DFT results

fluorinated monoclinic HfO$_{2}$(-111) surface (18.3 F/nm²), N atom (bonded to 2 C and Ta; N-C 1.45 Å, N-Ta 2.04 Å) of intact adsorbed Ta(NMe2)5, coverage 0.76 per nm²; r2SCAN+rVV10 (remark: the surface is metastable, as it has a lower form; a bond of the surface opens); height above the adsorbate-free surface's top heavy atom: 4.9 Å
α-cristobalite SiO$_{2}$(101) with OSiMe3 and OH coverages of 2.4 and 2.4 nm⁻², C atom (in a molecule with no bond to the surface; bonded to N and 2 C; C-N 1.35 Å, C-C 1.40 to 1.41 Å) of intact adsorbed benzotriazole, coverage 0.61 per nm²; r2SCAN+rVV10 (remark: one of several forms of this termination); height above the adsorbate-free surface's top heavy atom: -0.3 Å